DFT results

At the PBEsol level, perovskite YRuO3 shows a total magnetic moment per atom of 0.2 μB per atom.